Computed values

The recoil ejection of AlF from the surface of AlN(0001), with NH2 on three in four of the top Al atoms and NH3 on the rest, then modified (NH2 replaced by F: 1.0 per nm²) (whole AlF group kicked along the outward surface normal, 3 Al–N bonds to the surface, group's Al atom 2.52 Å below the topmost atom, 1.00 nm² cell, 0 K) was studied in PBEsol on r²SCAN geometries (remark: not checked against measurements), where its unrelaxed removal energy of neutral AlF (all atoms fixed) equals 9.73 eV.

the wet acid-etch step in which aqueous H₃O⁺ hydrolyses the Si-O bond of SiH(CH₃)₂-OSiH₃ (silylated oxide or low-k film cluster model) (1 M etchant, 3 more waters treated explicitly, associative channel) was studied in DLPNO-CCSD(T)/CBS//B3LYP-D4 plus ωB97M-V/SMD solvation (remark: this method missed its lab check; the change with temperature is unreliable; probably too high, as the hydronium must stay beside the bond), where its base-10 logarithm of the per-bond Eyring rate in s⁻¹ at 80 °C and an etchant concentration of 1 mol L⁻¹ equals -2.0 and its base-10 logarithm of the per-bond Eyring rate in s⁻¹ at 160 °C and an etchant concentration of 1 mol L⁻¹ equals -0.9.